Calculated properties

PBE+D3(BJ) gives a two-dimensional (2D) nanosheet of NbNI (two layers, parallel, I over Nb) a work function of 3.65 eV.

PBEsol predicts that a two-dimensional (2D) nanosheet of GeBiSbS4 (two layers, turned 180°, S over Ge) (remark: doubtful) has a work function of 5.93 eV.

LDA gives a two-dimensional (2D) nanosheet of GeSb2Se4 (remark: doubtful) a work function of 5.10 eV.

LDA+SOC gives a two-dimensional (2D) nanosheet of BSb (two layers, turned 180°, Sb over Sb) (remark: doubtful) a work function of 4.58 eV.

PBEsol gives a two-dimensional (2D) nanosheet of TaSTe (two layers, turned 180°, S over S) (remark: doubtful) a work function of 4.28 eV.

PBE+D3(BJ) gives a two-dimensional (2D) nanosheet of NbSe2 (two layers, turned 180°, Se over a hollow) a work function of 5.56 eV.

optB86b-vdW gives a two-dimensional (2D) nanosheet of NbOS (two layers, turned 180°, O over a hollow) (remark: doubtful) a work function of 6.14 eV.

r²SCAN+D3(BJ) predicts that a two-dimensional (2D) nanosheet of SnSTe (remark: doubtful) has a work function of 5.68 eV.

PBE+D3(BJ) gives a two-dimensional (2D) nanosheet of ZnAl2S4 (two layers, parallel, S over Al) (remark: doubtful) a work function of 3.16 eV.

rev-vdW-DF2 gives a two-dimensional (2D) nanosheet of C (two layers, parallel, C over C) (remark: doubtful) a work function of 4.42 eV.

LDA predicts that a two-dimensional (2D) nanosheet of VTe2 (two layers, parallel, Te over a deeper Te) (remark: doubtful) has a work function of 4.92 eV.

PBE+D3(BJ) gives a sheet of MnS2 (remark: not the ground state) a work function of 5.68 eV.

optB86b-vdW predicts that a two-dimensional (2D) nanosheet of TaS2 (two layers, turned 180°, S over Ta) has a work function of 6.10 eV.

LDA gives a sheet of ZrSeTe (two layers, parallel, Se over Se) (remark: doubtful) a work function of 5.17 eV.

PBEsol predicts that a two-dimensional (2D) nanosheet of B2CTe (remark: doubtful) has a work function of 2.92 eV.

PBE+D3(BJ) predicts that a sheet of NbS2 (two layers, parallel, S over a hollow) has a work function of 6.09 eV.

LDA gives a sheet of GeBiSbSe4 (two layers, turned 180°, Se over Se) (remark: doubtful) a work function of 4.93 eV.

PBE+D3(BJ) predicts that a two-dimensional (2D) nanosheet of NbNBr (remark: doubtful) has a work function of 4.80 eV.

r²SCAN+D3(BJ) predicts that a two-dimensional (2D) nanosheet of CoO2 has a work function of 8.09 eV.

PBEsol predicts that a two-dimensional (2D) nanosheet of TaSe2 (two layers, turned 180°, Se over Se) has a work function of 5.46 eV.

rVV10 predicts that a two-dimensional (2D) nanosheet of PbGeSe2Te (two layers, parallel, Se over Pb) (remark: doubtful) has a work function of 5.84 eV.

r²SCAN+D3(BJ) gives a two-dimensional (2D) nanosheet of Al2GeI2 (two layers, turned 180°, I over I) a work function of 4.49 eV.

LDA gives a sheet of Pt3Se4Te2 (two layers, parallel, Se over Se) (remark: doubtful) a work function of 5.52 eV.

PBE+D3 predicts that a two-dimensional (2D) nanosheet of InPN2 (two layers, parallel, N over In) (remark: doubtful) has a work function of 4.15 eV.